Simulation summary

Compound & Case & Functional & Remark & Result \\
\hline
interstitial O$_2$ molecule in InGaZnO$_4$ (amorphous, low density, 5.53 g/cm³) & at the edge of a void, where it stays an S = 1 O$_2$ molecule at net charge 0, neither O attached to a metal atom & r²SCAN & a learned potential made the glass; not checked against measurements, and a related check on crystals missed; one site in one model & effective correlation energy U 0.25 eV \\
interstitial O in amorphous In-Ga-Zn oxide (In:Ga:Zn = 4:2:3) & at a site where it rests at charge 0 as a peroxide ion, with O bonded to Ga at 1.92 Å, Zn at 2.08 Å, and O bonded to Zn at 1.94 Å, Zn at 1.99 Å & HISS & a learned potential made the glass; not checked against measurements, and a related check on crystals missed; a single hole may be bound too weakly; one site in one model & effective correlation energy U -0.84 eV \\
H_i near the pseudomorphic Si$_{0.5}$Ge$_{0.5}$/Si(001) interface & 1.4 Å into Si$_{0.5}$Ge$_{0.5}$ from interface 1, bonded to 1 Ge + 1 Si at charge +1 and to 1 Si at charge -1 & HSE06 & one site in one model; its depth differs with its charge; this method missed its lab check & spacing of the (q/q−1) and (q+1/q) charge transition levels, U_eff = ε(q/q−1) − ε(q+1/q), at q = 0 -0.53 eV \\
interstitial O in amorphous Ga-Zn oxide (Ga:Zn = 2:1) & at a site where it rests at charge 0 as a peroxide ion, with O bonded to Ga at 2.04 Å, Ga at 2.21 Å, and O bonded to Zn at 1.94 Å, Ga at 2.03 Å & HSE06 & a learned potential made the glass; not checked against measurements, and a related check on crystals missed; a single hole may be bound too weakly; one site in one model & effective correlation energy U -0.51 eV \\
interstitial hydrogen near the 4H-SiC(0001)/Al$_2$O$_3$ interface & 5.2 Å into the 4H-SiC from interface 1, the Si face, (0001), of 4H-SiC against Al2O3, bonded to 1 C + 1 Si at charge +1, bonded to 4 Si at charge -1 & HISS & one site in one model; the same calculation in HSE06 missed its lab check & spacing of the (q/q−1) and (q+1/q) charge transition levels, U_eff = ε(q/q−1) − ε(q+1/q), at q = 0 -1.53 eV \\
missing O atom near the interface of amorphous Al$_2$O$_3$ with amorphous InGaZn$_4$O$_7$ & layer: amorphous Al$_2$O$_3$, distance from interface 1: 0.1 Å, bonded atoms: 2 Al + 2 Zn & r²SCAN & one site in one model; a nearby site is lower; a lower state of another sort isn't counted; not converged with the cell's size; a lower structure may be missing; the same calculation in HSE06 missed its lab check & spacing of the (q/q−1) and (q+1/q) charge transition levels, U_eff = ε(q/q−1) − ε(q+1/q), at q = +1 -0.93 eV \\
N-doped amorphous Ga-Zn-O (one N_O, Ga:Zn = 1:1) & on O site, pre-defect bond distances 1.89 Å to Ga and 1.94/1.97/2.05 Å to Zn & HSE06 (relaxed in HSE06) & a learned potential made the glass; not checked against measurements, and a related check on crystals missed; one site in one model & effective correlation energy U -0.24 eV \\
an interstitial O2 molecule in amorphous In-Zn oxide (In:Zn = 1:3) & at a site beside a void where it rests at charge 0 as a triplet O2 molecule, with O bonded to Zn at 2.36 Å, and O bonded to Zn at 2.31 Å & HISS & a learned potential made the glass; not checked against measurements, and a related check on crystals missed; one site in one model; includes a lasting rearrangement of the glass & effective correlation energy U 0.55 eV \\
peroxide O-O dimer (self-trapped holes, defect charge +2) in amorphous In-Ga-O (1:1 In:Ga) & in the few-Å vicinity of a VBM O atom, initially threefold coordinated (Ga 1.85 Å, In 2.02 Å, In 2.22 Å) & r²SCAN & a learned potential made the glass; not checked against measurements, and a related check on crystals missed; a single hole may be bound too weakly; one site in one model; the holes would rather be in the valence band & effective correlation energy U -0.65 eV \\
an interstitial O2 molecule in amorphous In-Ga-Zn oxide (In:Ga:Zn = 1:1:2) & at a site beside a void where it rests at charge 0 as a triplet O2 molecule, with O bonded to no metal, and O bonded to no metal & DD-PBE0 & a learned potential made the glass; not checked against measurements, and a related check on crystals missed; one site in one model & effective correlation energy U 0.05 eV \\
interstitial O near the interface of amorphous Al2O3 on amorphous InGaZnO4 & 1.5 Å into the amorphous InGaZnO4 from interface 1, bonded to 1 O at charge +2, bonded to 1 Al + 1 Ga at charge -2 & TASK & one site in one model; includes a wider rearrangement of the stack; not converged with the cell's size; its depth differs with its charge; the same calculation in HSE06 missed its lab check & spacing of the (q/q−1) and (q+1/q) charge transition levels, U_eff = ε(q/q−1) − ε(q+1/q), at q = 0 0.44 eV \\
N on O's site in amorphous In2O3 & at an O site originally bonded to In at 2.12 Å, In at 2.12 Å, In at 2.18 Å, In at 2.25 Å & HSE06 (relaxed in HSE06) & a learned potential made the glass; not checked against measurements, and a related check on crystals missed; one site in one model & effective correlation energy U -0.84 eV \\
an O vacancy near the interface of amorphous SiO2 on amorphous InGaZnO4 & 1.2 Å into the amorphous InGaZnO4 from interface 2, at a site bonded to 3 In & TASK & one site in one model; includes a wider rearrangement of the stack; not converged with the cell's size; a lower structure may be missing; the same calculation in HSE06 missed its lab check & spacing of the (q/q−1) and (q+1/q) charge transition levels, U_eff = ε(q/q−1) − ε(q+1/q), at q = +1 -0.01 eV \\
missing O atom near the interface of amorphous ZrO$_2$ with amorphous Al$_2$O$_3$ & layer: amorphous Al$_2$O$_3$, distance from interface 2: 1.1 Å, bonded atoms: 2 Al + 1 Zr & r²SCAN & one site in one model; a lower structure may be missing; the same calculation in HSE06 missed its lab check & spacing of the (q/q−1) and (q+1/q) charge transition levels, U_eff = ε(q/q−1) − ε(q+1/q), at q = +1 -0.40 eV \\
oxygen interstitial (O_i) in amorphous In-Ga oxide with In:Ga = 3:1 & peroxo species when q = 0, r(O–In) = 2.13, 2.32, 2.38 Å and, for the partner atom, r(O′–In) = 2.14, 2.15 Å & HSE06 & a learned potential made the glass; not checked against measurements, and a related check on crystals missed; a single hole may be bound too weakly; one site in one model; includes a lasting rearrangement of the glass & effective correlation energy U -0.44 eV \\
O vacancy close to the GaN(1$\bar{1}$00)/SiO$_2$ interface & at a depth of 2.2 Å in amorphous SiO$_2$ from interface 2, 2-fold coordinated by Si & HSE06 & one site in one model; this method missed its lab check & spacing of the (q/q−1) and (q+1/q) charge transition levels, U_eff = ε(q/q−1) − ε(q+1/q), at q = +1 -0.02 eV \\